DFT results

1. InGa2N3 in #8, -3% [010] uniaxial strain, lateral dimensions fixed: PW91 ΔE vs. the undeformed cell 10.21 meV/atom, σ (uniaxial, tension positive) -8.404 GPa
2. indium mononitride, -1.5% [0001] uniaxial strain, lateral dimensions fixed: PBEsol ΔE vs. the undeformed cell 2.783 meV/atom, σ (uniaxial, tension positive) -3.375 GPa